Simulation summary

IrPtCu2 in R-3m / r2SCAN / average iridium spin moment with its induced spin polarisation included 0.45 Bohr magnetons
Rb3WCl7 in P4/mbm / r²SCAN+U+rVV10 / average tungsten spin moment with its induced spin polarisation included 2 Bohr magnetons
SrV4O9 in P4/n / r²SCAN+U / average vanadium spin moment with its induced spin polarisation included 1 Bohr magnetons
NiPS in P213 / r2SCAN / average nickel spin moment with its induced spin polarisation included 0.55 Bohr magnetons
CoAt2 in I-42d / r2SCAN / average cobalt spin moment with its induced spin polarisation included 2.84 Bohr magnetons
La3IrO7 in Cmcm / r2SCAN / average iridium spin moment with its induced spin polarisation included 2 Bohr magnetons
PaTiO4 in P2/c / r2SCAN / average titanium spin moment with its induced spin polarisation included 1 Bohr magnetons
FeUO4 in Pca21 / r²SCAN+U / average iron spin moment with its induced spin polarisation included 4 Bohr magnetons
RbZnMoF6 in Imma / r²SCAN+U / average molybdenum spin moment with its induced spin polarisation included 3 Bohr magnetons
LaFeSi2 in Cmcm / r2SCAN (remark: With all its spins parallel, the crystal lies 22 meV per spin above this order in r2SCAN, which is far less than in the model. So its spins don't follow the model, and none of these values can be relied on) / average iron spin moment with its induced spin polarisation included 2.09 Bohr magnetons
Sr3Nb2MoO9 in P-3m1 / r2SCAN / average molybdenum spin moment with its induced spin polarisation included 1.99 Bohr magnetons
CaFeF5 in P2_1/c / r²SCAN+U / average iron spin moment with its induced spin polarisation included 5 Bohr magnetons
LiTiP2O7 in P21 / r²SCAN+U / average titanium spin moment with its induced spin polarisation included 1 Bohr magnetons
ZnVMoO4 in C2/c / r2SCAN / average vanadium spin moment with its induced spin polarisation included 1.94 Bohr magnetons / average molybdenum spin moment with its induced spin polarisation included 2.5 Bohr magnetons
NaPtIrO6 in P-31c / r2SCAN / average iridium spin moment with its induced spin polarisation included 1.96 Bohr magnetons
BiCoRhO6 in P312 / r2SCAN / average rhodium spin moment with its induced spin polarisation included 1.47 Bohr magnetons